First-principles data

r2SCAN+rVV10 predicts that the reaction O-H* + SiH3(NMe2) → O-SiH3* + HNMe2 (first ligand exchange) on amorphous SiO2 surface with an OH density of 4.1 nm⁻² (1.45 nm² simulation cell) (remark: one patch of a glass that a learned potential made) has a ΔZPE‡ (transition state minus adsorbed state) of -0.02 eV, a ZPE contribution to the saddle-point energy relative to the separated reactants of 0.04 eV, a zero-point correction to E_ads before reaction of 0.06 eV and a change in zero-point energy from the separated reactants to the separated products of 0.02 eV.
r2SCAN+rVV10 predicts that the reaction NH3(g) → NH2* + H* (dissociative adsorption) at the two atoms of one dimer (bare Si and bare Si) on otherwise H-covered Si(001)-2×1 (2.36 nm² cell) has a ΔZPE‡ (transition state minus adsorbed state) of -0.21 eV, a ZPE contribution to the saddle-point energy relative to the separated reactants of -0.06 eV, a zero-point correction to E_ads before reaction of 0.15 eV and a zero-point vibrational contribution to the energy of reaction, with the separated reactants as the zero of energy and the product as the final state of -0.01 eV.
r2SCAN+rVV10 gives the reaction O-H* + SiH(NMe2)3 → O-SiH(NMe2)2* + HNMe2 (first ligand exchange) on hydroxylated (-111) surface of monoclinic ZrO2, bearing 4.5 bridging OH groups per square nanometre (1.33 nm² simulation cell) (remark: a more strongly bound state lies off this path) a ΔZPE‡ (transition state minus adsorbed state) of 0.05 eV and a zero-point correction to E_ads before reaction of 0.01 eV.
r2SCAN+rVV10 gives the etch step (*Ge)3GeH + NH3(g) → (*Ge)2GeH(NH2) + *GeH (NH3 breaking the Ge-Ge back bond) on Ge(111):H (1 H per top Ge) (lateral cell size: 1.25 nm²) a ΔZPE‡ (relative to the adsorbed state) of -0.11 eV, a vibrational zero-point correction to the saddle-point energy relative to the infinitely separated reactants of -0.08 eV, a ΔZPE for reactant adsorption of 0.03 eV and a zero-point energy difference, product minus isolated reactants of -0.03 eV.